Simulation summary

DFT (r2SCAN) gives C$_{14}$CuHf$_7$Ta$_{14}$ (#148) (spin-paired calculation) a heat of formation of -0.73 eV atom⁻¹.
DFT (r2SCAN) predicts that Ba4O3 (Cmcm) has a heat of formation of -2.10 eV atom⁻¹.
r2SCANh gives Cd$_7$CuGaMg$_{23}$O$_{32}$ (#8) a heat of formation of -2.40 eV atom⁻¹.
DFT (r2SCAN) gives CsHf10CoZn3Bi4 (P4mm) a heat of formation of -0.26 eV atom⁻¹.